freestanding (101)-oriented ZrO2 thin film 8 cation layers thick, cut from the ferroelectric orthorhombic Pca2_1 phase, polar along c, peroxide formed by adding 1 O to each face of the 37 Å² cell by one-shot HSE06 on r2SCAN+rVV10 orbitals and geometries (remark: not checked against measurements) => E_rel of the parent crystal (reference: bulk monoclinic P21/c) 62.4 meV per cation